When ZnSiSb2 (space group I-42d) is calculated with HSE06+D3, the heat of formation is 0.03 eV/atom.

We ran r2SCAN+DMFT at 600 K with a fixed double counting on tetragonal Al1 Co1 Ni6 (space group P4/mmm) and found that its share of the density of states projected onto magnetic ions at the poorer gap edge in dynamical mean-field theory (0 if there is no gap or a wide band sets it) is 0.00 % and its mean long-time local moment on cobalt in dynamical mean-field theory is 1.08 Bohr magnetons.

When 2H-niobium diselenide is calculated with r2SCAN+rVV10 (remark: the magnetic order is undecided), the maximum on-site magnetic moment is 0.54 Bohr magnetons, the saturation magnetization is 0.15 T, the absolute value of the spin polarization at E_F is 56 % and the E(lowest non-FM order) − E(FM) is 2 meV per magnetic atom.

When the (112) surface of Cu3AsTe4 (space group I-42m) is calculated with r2SCAN+rVV10, the surface energy γ is 0.45 J/m².

We ran DFT-PBEsol on tetragonal Ag2 As1 Cu1 Se4 (space group I-4) and found that its magnetic moment is 0.00 Bohr magnetons per atom.

We ran DFT-r2SCAN on Fe3Zn (space group Cmmm) and found that its heat of formation is 0.00 eV/atom.

When monoclinic Fe3 Ni8 (space group C2/m) is calculated with DFT-r2SCAN, the magnetic moment is 1.31 Bohr magnetons per atom.

We ran DFT-r2SCAN on cubic Ba6 S8 Zr1 (space group Fm-3m) and found that its shear modulus μ is 25 GPa and its elastic modulus is 63 GPa.